Simulation summary

| Crystal | Symmetry | System | Theory | Remark | Result |
|---|---|---|---|---|---|
| bilayer of H-WSeTe (Te-W-Se from the bottom) on H-WSeTe (Se-W-Te from the bottom) in AbA BaB stacking | - | stacking sequence read from the bottom up, capital letters denote anions | DFT-LDA | not checked against measurements | valence band edge referenced to the upper vacuum level -5.467 eV; conduction band minimum relative to the top vacuum level -4.329 eV |
| a-SiO2 surface with an areal OH density of 4.1 × 10¹⁴ cm⁻² | - | reaction O-H* + O-SnI3* → (O)2SnI2* + HI (later ligand exchange; following O-H* + SnI4 → O-SnI3* + HI; the grafted Sn is bonded to one O of the surface), computational cell spanning 1.45 nm^2 | HSE06-D3(BJ)//r²SCAN+rVV10 with a ωB97M-V cluster correction | not checked against measurements; one patch of a glass that a learned potential made | reaction energy to the separated products 1.51 eV; ΔE_rxn to the adsorbed products, prior to product desorption 1.07 eV; energy required to desorb the gaseous product 0.44 eV |
| the reaction CH3CH* → CH3* + CH* on Hf/N-terminated HfN(100) | - | - | harmonic transition-state theory on optB88-vdW//rev-vdW-DF2 | the same calculation in rev-vdW-DF2 missed its lab check on barriers | log10(kf/s⁻¹) at 200 °C -6.9; log10(kf/s⁻¹) at 300 °C -3.4; log10(kf/s⁻¹) at 400 °C -1.0; log10 of the site-normalized backward rate constant in s⁻¹ at unit coverages, 300 °C -2.7 |
| near-interfacial V_O defect (neighbor substitution: 2 Hf → 2 Al) in the all-amorphous HfO2/SiO2 heterostructure | - | in the amorphous HfO2, 1.2 Å away from interface 1 | TASK | one site in one model; shallow levels aren't counted; a nearby site is lower; a lower state of another sort isn't counted; includes a wider rearrangement of the stack | q(EF = E_VBM), a-HfO2 0.00 e; q(EF = E_CBM), a-HfO2 -2 e |
| InGaZnO4 quenched into the amorphous state at 3 K ps⁻¹ | - | In atom (bonded to 4 O and 1 H; to 5 O without the defect; 1.93 Å from the defect) at an O vacancy with one H 2.2 Å away (charge -1; as H on metal; the missing O was bonded to 1 In, 1 Ga and 2 Zn; the metals nearest to the vacant site are Ga at 1.7 Å, Zn at 1.8 Å, Zn at 2.3 Å, In at 2.4 Å and Zn at 2.9 Å) | r2SCAN meta-GGA | such values missed their lab check, which had only other elements; a learned potential made the glass; metals trap two of the electrons, and in HSE06 such forms are almost never as stable as charge +1 | ¹¹⁵In NQCC (C_Q) 247 MHz; electric field gradient asymmetry parameter 0.29 |
| initially bare rutile SnO2(110), after adsorbing 1.6 HBr per nm² | - | 1.29 nm² cell | r²SCAN+rVV10 | sensitive to the slab's thickness | Q_Bader (mean, before modification) of surface O that ends up bonded to 1 added H -1.22 e; avg. Bader partial charge, surface O carrying 1 added H, after modification -1.27 e; average initial length of the O–Sn back bonds left unbroken by the modification, for surface O atoms that bond to 1 added H 1.978 Å; ⟨d(O–Sn)⟩ of the intact back bonds after modification for surface O bonded to 1 of the added H atoms 2.105 Å |
| cubic indium phosphide (InP) | F-43m, no. 216 | Fe substituting for In at the In core of a 30° Shockley partial, Burgers vector 1/6⟨112⟩, line along ⟨110⟩, glide plane (111), core structure: glide set, with its core atoms paired along the line, one defect per 16.7 Å of line | HSE06 on r²SCAN geometries | not checked against measurements | most stable charge state at the dislocation core with the Fermi level 65% of the way up the gap 1 e; thermodynamically stable defect charge state in bulk, EF at 65% of the band gap above the VBM -1 e; charge transition level ε(0/-1) in the bulk, relative to the VBM 0.62 eV |
| indium diffusion along the Σ5 (210)[001] symmetric tilt grain boundary in fcc iridium | - | - | r2SCAN meta-GGA | this method missed its lab check | migration energy of the In–vacancy pair on Ir sites along [001] 2.62 eV; migration energy of the In–vacancy pair on Ir sites along [1-20] 2.88 eV; diffusion barrier of the In interstitial or interstitialcy along [001] 1.95 eV; diffusion barrier of the In interstitial or interstitialcy along [1-20] 2.64 eV |
| MoCl5 on a Ge(100)-(2×1) slab whose dimer atoms each carry one H | - | non-dissociative adsorption, θ = 0.78 nm⁻² | rev-vdW-DF2//r²SCAN+rVV10 | not checked against measurements; the gap nearly closes, so it's sensitive to the cell and method | Ead (negative values indicate attraction to the surface) -0.87 eV |
| polar orthorhombic (Pca21) Hf0.25Zr0.75O2 with Mg on 6.25% of the cation sites and compensating vacancies on 3.12% of the O sites | - | stress-free, one quasi-random Zr23Hf7Mg2O62 cell, uniform polarization reversal through the tetragonal structure | DFT (PBEsol) | not checked against measurements | polarization reversal barrier 23.3 meV per formula unit; energy of the switched state relative to the initial state, with the dopant sites unchanged 5.1 meV per formula unit; spontaneous polarization Ps (half the switched charge along c) 46.0 μC/cm² |
| monoclinic HfO2(001) sandwiched between Ti3AlC(001) electrodes | - | C atom (bonded to 5 Ti at 2.02 to 2.09 Å and 1 Al at 2.07 Å; bonded to the added Al; 2.1 Å into the electrode from the electrode's outer plane) at Al on Ti's site (in the electrode's outer plane) in a stack | PBEsol ΔSCF on r²SCAN geometries | atoms' shifts narrowly missed their lab check; one small model of the interface; the stack's own moments are left out | C 1s binding energy shift with respect to the same atom without the defect 0.05 eV; contribution of initial-state effects to the carbon 1s XPS shift compared with the same atom without the defect 0.06 eV; final-state term of ΔEB(C 1s) relative to the same atom in the defect-free model -0.01 eV |
| the reaction SiBrCl* → SiBr* + Cl* on Sc/Si-terminated ScSi(010) (axes c < a < b) | - | - | rev-vdW-DF2 | not checked against measurements; an adsorbate has partly split | reaction energy with each species adsorbed separately -1.26 eV |
| an O vacancy near the interface of HfO2/SiO2 on Si(001) (model 2) | - | 1.0 Å into the amorphous SiO2 from interface 1, the upper (001) face of Si against SiO2 | HSE06 hybrid DFT | one site in one model; a metastable level; this method missed its lab check | +2/+1 CTL with respect to the VBM of Si 0.22 eV |
| second TS in the aqueous Si-O bond-breaking reaction between HF and the Si(OH)2F-OSi(OH)3 cluster model of SiO2 | - | 1 further explicit water, etchant at 1 mol/L, associative path; at this point: H transfer | B3LYP-D4/C-PCM | - | length of the Si–O bond to the leaving group 1.663 Å; magnitude of the imaginary frequency ν‡ 258 cm^-1 |
| zinc-blende GaAs | F-43m | Mg on Ga's site next to interstitial H, charge -1, spin 1/2, about Cs symmetry, nucleus: Ga with 4 As at 2.41 to 2.47 Å, 4.86 Å from the atom with the most spin | PBEsol on HSE06 geometries | this charge is never the stable one; not fully relaxed; the isotropic part lacks core polarization | gallium-69 contact hyperfine constant 220 MHz; dipolar hyperfine coupling T(⁶⁹Ga) (A∥ = A_iso + 2T) 3.94 MHz |
| amorphous HfO2 on amorphous InGaZnO4 | - | Ga atom (bonded to 5 O at 1.85 to 2.09 Å; 2.2 Å from the defect's centre; 3.2 Å into the amorphous InGaZnO4 from the interface) at interstitial H (charge +1; 1.0 Å into the amorphous InGaZnO4 from the interface) in a stack | PBEsol ΔSCF on HSE06 geometries | atoms' shifts narrowly missed their lab check; one small model of the interface | Ga 2p BE shift (reference: mean peak position inside the amorphous InGaZnO4, defect absent) 0.11 eV; Ga 2p core-level shift in the initial-state approximation, relative to the average for atoms inside the amorphous InGaZnO4 in the absence of the defect 0.02 eV; Ga 2p CLS, screening part (ref. mean line inside defect-free a-InGaZnO4) 0.09 eV |